MnTa2Se6 [C2/m] by r2SCAN+SOC → MAE density 0.11 MJ/m³, magneto-crystalline anisotropy energy E_MCA 0.13 meV per magnetic atom
alpha-vanadia [Pmmn], Mo_{V}, growth conditions most conducive to defect formation by r2SCAN+rVV10 with HSE06 band edges (remark: further charges may be stable) → defect formation energy at mid-gap -0.62 eV
Fe3Co [Imma] by r2SCAN+SOC → magnetocrystalline anisotropy field μ₀H_A 0.18 T
Si33.33O66.67 glass, Zn_{Si}, avg. over sites by HSE06 (remark: this method failed its lab check; a learned potential made the glass; HSE06 spreads holes too much in silica) → charge-state transition level (0/1-) referenced to the VBM 3.24 eV, charge-state transition level (0/1-) under the CBM 4.25 eV
SrMg8Ir4 [I4/mmm] by r2SCAN → Ir NQCC (absolute value) 811 MHz, highest ν_NQR(Ir) 409 MHz
Ba2(C3O3N3)(OCN) [P-1], calculated at 300 K by r2SCAN → 90% quantile of the κL-weighted phonon frequency distribution 112 cm^-1
open-framework Si (Si24) [Cmcm], P on Si's site, site 8f at 0 0.03 0.09, in the growth that favours it most by r2SCAN with HSE06 band edges (remark: further charges may be stable) → ΔEf(q = +1) with the Fermi energy at the VBM -0.06 eV, ΔEf(q = 0) with the Fermi energy at the VBM 0.94 eV
Ba3P2Se8 [P2_1/c], Mn_{Ba}, 4e (0.42, 0.52, 0.33), under optimal growth conditions for forming this defect by r2SCAN+rVV10 with HSE06 band edges → defect formation energy at mid-gap 1.89 eV
YNb3S6 [P6_3/mcm], free carriers (electrons) by HSE06+SOC → Seebeck coefficient at 600 K and a carrier concentration of 1e+21 cm⁻³ -65 uV/K
CuAlHfS4 [Imma], p-type transport by HSE06+SOC → Seebeck coefficient at 300 K and a carrier concentration of 1e+18 cm⁻³ 524 uV/K, Seebeck coefficient at 300 K and a carrier concentration of 1e+19 cm⁻³ 333 uV/K, Seebeck coefficient at 300 K and a carrier concentration of 1e+20 cm⁻³ 175 uV/K, Seebeck coefficient at 300 K and a carrier concentration of 1e+21 cm⁻³ 54 uV/K
zinc-blende GeSi [F-43m], La on Ge's site, in the growth that favours it most by r2SCAN with HSE06 band edges → ΔEf(q = +1) with the Fermi energy at the VBM 4.36 eV, ΔEf(q = 0) with the Fermi energy at the VBM 4.65 eV
Y4IrAl [F-43m], iridium-193 Mössbauer spectra by r2SCAN → Mössbauer quadrupole splitting of iridium 4.32 mm/s, electric field gradient Vzz at Ir 28.0 ×10²¹ V/m², Ir-site field-gradient asymmetry parameter 0.00
TiNb14Ir [Cmmm] by r2SCAN → Ir NQCC (absolute value) 46.6 MHz, highest ν_NQR(Ir) 23.7 MHz
cubic diamond (carbon), As_{C}–As_{C} by r2SCAN (remark: As_C–As_C(0) is lower with its parts further apart) → Eb ((As_{C}–As_{C})⁰ formed from As_{C}⁰ + As_{C}⁰, positive means attraction) -0.79 eV
TiFeP [Pnma] by r2SCAN+SOC → orbital magnetic moment of iron with spins along the a axis 0.045 Bohr magnetons, orbital moment μL of Fe for b-axis magnetisation 0.043 Bohr magnetons
Zr3Co2NiAl3 [P-62m] by r2SCAN → θCW 80 K, lowest spin-wave speed c_min 86 km/s